Computed values

Al4 As2 In1 Sb3 (space group R3m) by r2SCAN => conduction-band effective mass 0.14 m₀